Computed values

According to r2SCAN meta-GGA, trigonal SnSi$_{5}$ in P3m1 (on the lattice of GeSi5) has a density of states within about 0.2 eV of the Fermi level of 0.076 states/eV per atom.

At the DFT (PBEsol) level, orthorhombic VNb$_{5}$ in Cmmm shows a density of states within about 0.2 eV of the Fermi level of 1.573 states/eV per atom, a shear modulus (Hill average) of 27.60 GPa, a Young's modulus (Hill average) of 78.80 GPa, a Poisson's ratio (Hill average) of 0.428, a longitudinal speed of sound in a polycrystal of 5.072 km/s and a transverse speed of sound in a polycrystal of 1.803 km/s.

At the WC level, Rh2CuAl4 in P4/mmm (remark: doubtful) shows a density of states within about 0.2 eV of the Fermi level of 0.390 states/eV per atom.

At the PBEsol+D3 level, monoclinic ordered GeS$_{0.5}$Te$_{1.5}$ in Cm (-0.8% biaxial strain in the (001) plane) shows a density of states within about 0.2 eV of the Fermi level of 0.187 states/eV per atom.

According to HSE06 hybrid DFT, tetragonal Li$_{3}$Zn in I4/mmm (on the lattice of ZnAl3) has a density of states within about 0.2 eV of the Fermi level of 0.324 states/eV per atom and a mean Fermi velocity of 9.989 10⁵ m/s.

At the DFT (PBEsol) level, orthorhombic CuAuCa in Imm2 shows a density of states within about 0.2 eV of the Fermi level of 0.362 states/eV per atom, a shear modulus (Hill average) of 26.97 GPa, a Young's modulus (Hill average) of 72.38 GPa, a Poisson's ratio (Hill average) of 0.342, a longitudinal speed of sound in a polycrystal of 3.642 km/s and a transverse speed of sound in a polycrystal of 1.785 km/s.

According to r2SCAN meta-GGA, tetragonal ZnLaN in P4$_{2}$/mmc has a density of states within about 0.2 eV of the Fermi level of 0.516 states/eV per atom, a Drude plasma energy (mean over directions) of 4.202 eV, a Drude plasma energy (in the basal plane) of 4.683 eV, a Drude plasma energy (along c) of 3.016 eV, a resistivity times mean free path, ρλ (mean over directions) of 14.82 10⁻¹⁶ Ω m² and a resistivity times mean free path, ρλ (in the basal plane) of 12.27 10⁻¹⁶ Ω m².

At the r2SCAN meta-GGA level, tetragonal ZnMgSSe in P4/mmm shows a density of states within about 0.2 eV of the Fermi level of 0.091 states/eV per atom.